formula; symmetry; system; functional; average volume per atom [Å³/atom]
Sr2SnO2SeS; Cm; +1% biaxial strain in the (100) plane; PET-OMAD-S (machine-learned potential); 20.6